DFT results

[r2SCAN] V-Ag-Ga compound VAgGa in P4/nmm: number of 4p electrons per gallium atom in filled states = 2.5, occupied Ga 4p band center relative to the Fermi level = -3.32 eV
[r2SCAN+rVV10] barium strontium manganese selenide (BaSr2MnSe4) in Cmcm: Sr NQCC (absolute value) = 17.2 MHz, position of the highest-frequency peak in the strontium NQR spectrum = 2.85 MHz, principal EFG component V_zz at the Mn site = -1.02 ×10²¹ V/m², Mn quadrupolar asymmetry parameter η_Q = 0.83, Mn NQCC (absolute value) = 8.15 MHz, position of the highest-frequency peak in the manganese NQR spectrum = 2.22 MHz
[r2SCAN+rVV10] rubidium calcium zinc arsenide (Rb2CaZnAs2) in Ibam: principal EFG component V_zz at the As site = -12.1 ×10²¹ V/m², As quadrupolar asymmetry parameter η_Q = 0.40, As NQCC (absolute value) = 90.9 MHz, position of the highest-frequency peak in the arsenic NQR spectrum = 46.6 MHz
[r2SCAN+rVV10] Cs3Hg2PaSe6 in C2/m: nearest-neighbour Hg–Se distance = 2.50 Å, nearest-neighbour Pa–Se distance = 2.65 Å, nearest-neighbour Cs–Se distance = 3.45 Å